Compound  Case  Functional  Remark  Initial-state O 1s binding-energy shift (relative to its element's mean in the defect-free film) [eV]  Initial-state O 1s binding-energy shift (relative to the same atom without the defect) [eV]
a-InGaZnO4 (cooling rate 270 K/ps)  O atom (bonded to 3 In and 1 Ga; 3.22 Å from the defect) at interstitial H (charge +1; as a hydroxyl; nearest metals In at 2.7 Å, Zn at 2.8 Å, In at 2.8 Å, In at 3.1 Å and In at 3.1 Å)  r2SCAN meta-GGA  not checked against measurements; a learned potential made the glass; includes a lasting rearrangement of the glass; without the cell's charged background, about 0.2 eV higher per unit of positive charge; with the core hole its sign may differ  0.81  -0.19
amorphous indium-gallium oxide (1:5 In:Ga)  O atom (neighbours Ga at 1.85 Å (which has 4 O), Ga at 1.94 Å (6 O), Ga at 1.96 Å (5 O); 3.19 Å from the defect) at an O vacancy holding one H (charge +1; as H on metal; the missing O was bonded to 1 In and 3 Ga; nearest metals Ga at 2.0 Å, In at 2.3 Å, Ga at 2.4 Å, Ga at 2.9 Å and In at 3.6 Å)  r2SCAN meta-GGA  not checked against measurements; a learned potential made the glass; without the cell's charged background, about 0.2 eV higher per unit of positive charge; with the core hole its sign may differ  0.32  -0.34
amorphous gallium-zinc oxide (1:2 Ga:Zn)  O atom (bonded to 4 Zn; 3.72 Å from the defect) at an O vacancy holding one H (charge -1; as H on metal; the missing O was bonded to 1 Ga and 3 Zn; nearest metals Zn at 1.5 Å, Zn at 1.6 Å, Zn at 1.8 Å, Zn at 2.0 Å and Zn at 3.3 Å)  r2SCAN meta-GGA  not checked against measurements; a learned potential made the glass; metals trap two of the electrons, and in HSE06 such forms are almost never as stable as charge +1; without the cell's charged background, about 0.2 eV higher per unit of positive charge; with the core hole its sign may differ  0.13  -0.06
amorphous InGaZnO_x (In/Ga/Zn molar ratio 1/1/2)  O atom (bonded to 1 Ga and 3 Zn; 2.79 Å from the defect) at an O vacancy holding two H (charge +2; as one H on metal and a hydroxyl; the missing O was bonded to 1 In, 1 Ga and 2 Zn; nearest metals In at 2.0 Å, Zn at 2.2 Å, Zn at 2.4 Å, Ga at 2.6 Å and Zn at 3.5 Å)  r2SCAN meta-GGA  not checked against measurements; a learned potential made the glass; includes a lasting rearrangement of the glass; without the cell's charged background, about 0.2 eV higher per unit of positive charge; with the core hole its sign may differ  0.36  -0.06
amorphous In-Ga-Zn oxide (In:Ga:Zn = 5:1:3)  O atom (neighbours In at 2.13 Å (which has 5 O), Zn at 2.14 Å (5 O), In at 2.19 Å (6 O), In at 2.41 Å (6 O); 3.87 Å from the defect) at interstitial H (charge -1; as H on metal; nearest metals In at 2.0 Å, In at 2.1 Å, In at 2.3 Å, Zn at 2.8 Å and Ga at 3.4 Å)  r2SCAN meta-GGA  not checked against measurements; a learned potential made the glass; usually not the lowest form at this charge; without the cell's charged background, about 0.2 eV higher per unit of positive charge; with the core hole its sign may differ  -0.36  -0.26
amorphous Ga2O3  O atom (bonded to 3 Ga; 3.30 Å from the defect) at an O vacancy (charge 0; the missing O was bonded to 3 Ga; nearest metals Ga at 1.4 Å, Ga at 1.6 Å, Ga at 2.1 Å, Ga at 3.0 Å and Ga at 3.4 Å)  r2SCAN meta-GGA  not checked against measurements; a learned potential made the glass; with the core hole its sign may differ  0.70  0.06
amorphous indium-gallium oxide (1:1 In:Ga)  O atom (bonded to 2 In and 1 Ga; 3.62 Å from the defect) at interstitial H (charge +1; as a hydroxyl; nearest metals Ga at 2.4 Å, In at 2.7 Å, Ga at 3.0 Å, Ga at 3.0 Å and In at 3.1 Å)  r2SCAN meta-GGA  not checked against measurements; a learned potential made the glass; without the cell's charged background, about 0.2 eV higher per unit of positive charge; with the core hole its sign may differ  0.29  0.44
amorphous InGaZnO_x (In/Ga/Zn molar ratio 3/1/2)  O atom (bonded to 1 In and 3 Zn; 3.84 Å from the defect) at an O vacancy (charge +2; the missing O was bonded to 1 In, 1 Ga and 2 Zn; nearest metals Zn at 2.0 Å, Zn at 2.3 Å, In at 2.6 Å, Ga at 2.6 Å and In at 3.3 Å)  r2SCAN meta-GGA  not checked against measurements; a learned potential made the glass; without the cell's charged background, about 0.2 eV higher per unit of positive charge; with the core hole its sign may differ  0.38  0.06
amorphous In-Zn oxide (In:Zn = 1:1)  O atom (bonded to 3 In and 1 Zn; 2.51 Å from the defect) at interstitial H (charge -1; as H on metal; nearest metals Zn at 1.7 Å, In at 1.8 Å, Zn at 2.7 Å, Zn at 2.8 Å and Zn at 2.8 Å)  r2SCAN meta-GGA  not checked against measurements; a learned potential made the glass; usually not the lowest form at this charge; without the cell's charged background, about 0.2 eV higher per unit of positive charge; with the core hole its sign may differ  0.38  -0.44
amorphous InGaZnO_x (In/Ga/Zn molar ratio 2/1/2)  O atom (bonded to 2 In and 2 Zn; 2.97 Å from the defect) at an O vacancy (charge 0; the missing O was bonded to 1 In, 1 Ga and 1 Zn; nearest metals Ga at 1.5 Å, Zn at 1.6 Å, In at 2.2 Å, Zn at 3.3 Å and Zn at 3.4 Å)  r2SCAN meta-GGA  not checked against measurements; a learned potential made the glass; with the core hole its sign may differ  0.56  0.23
amorphous indium-gallium oxide (3:1 In:Ga)  O atom (bonded to 4 In; 3.94 Å from the defect) at interstitial H (charge -1; as H on metal; nearest metals In at 1.8 Å, In at 1.9 Å, Ga at 2.8 Å, Ga at 3.2 Å and In at 3.5 Å)  r2SCAN meta-GGA  not checked against measurements; a learned potential made the glass; usually not the lowest form at this charge; without the cell's charged background, about 0.2 eV higher per unit of positive charge; with the core hole its sign may differ  -0.13  -0.32
amorphous gallium-zinc oxide (1:1 Ga:Zn)  O atom (bonded to 1 Ga and 3 Zn; 3.49 Å from the defect) at interstitial H (charge +1; as a hydroxyl; nearest metals Ga at 2.4 Å, Ga at 2.5 Å, Ga at 2.5 Å, Zn at 2.6 Å and Zn at 2.7 Å)  r2SCAN meta-GGA  not checked against measurements; a learned potential made the glass; without the cell's charged background, about 0.2 eV higher per unit of positive charge; with the core hole its sign may differ  0.71  0.19
amorphous indium-gallium oxide (2:1 In:Ga)  O atom (bonded to 3 In; 2.70 Å from the defect) at interstitial H (charge -1; as H on metal; nearest metals In at 1.9 Å, In at 1.9 Å, In at 2.8 Å, In at 3.0 Å and In at 3.3 Å)  r2SCAN meta-GGA  not checked against measurements; a learned potential made the glass; usually not the lowest form at this charge; includes a lasting rearrangement of the glass; without the cell's charged background, about 0.2 eV higher per unit of positive charge; with the core hole its sign may differ  -0.06  -0.18
amorphous InGaZnO_x (In/Ga/Zn molar ratio 1/3/2)  O atom (neighbours Ga at 1.85 Å (which has 4 O), Zn at 1.90 Å (4 O), Ga at 2.09 Å (5 O); 3.48 Å from the defect) at an O vacancy (charge +2; the missing O was bonded to 3 Ga; nearest metals Ga at 1.7 Å, Ga at 1.9 Å, Zn at 3.1 Å, Zn at 3.3 Å and Ga at 3.4 Å)  r2SCAN meta-GGA  not checked against measurements; a learned potential made the glass; includes a lasting rearrangement of the glass; without the cell's charged background, about 0.2 eV higher per unit of positive charge; with the core hole its sign may differ  -0.45  -1.10
amorphous In2O3  O atom (bonded to 4 In; 3.01 Å from the defect) at an O vacancy holding two H (charge +2; as one H on metal and a hydroxyl; the missing O was bonded to 4 In; nearest metals In at 2.1 Å, In at 2.5 Å, In at 2.8 Å, In at 2.9 Å and In at 3.5 Å)  r2SCAN meta-GGA  not checked against measurements; a learned potential made the glass; without the cell's charged background, about 0.2 eV higher per unit of positive charge; with the core hole its sign may differ  1.09  -0.03
amorphous InGaZnO_x (In/Ga/Zn molar ratio 2/3/1)  O atom (bonded to 2 Ga and 1 Zn; 2.40 Å from the defect) at an O vacancy holding one H (charge -1; as H on metal; the missing O was bonded to 1 In and 2 Ga; nearest metals Ga at 2.0 Å, In at 2.1 Å, Ga at 2.2 Å, Ga at 2.6 Å and Ga at 3.4 Å)  r2SCAN meta-GGA  not checked against measurements; a learned potential made the glass; it may ionize in a larger cell; metals trap two of the electrons, and in HSE06 such forms are almost never as stable as charge +1; without the cell's charged background, about 0.2 eV higher per unit of positive charge; with the core hole its sign may differ  -0.48  0.09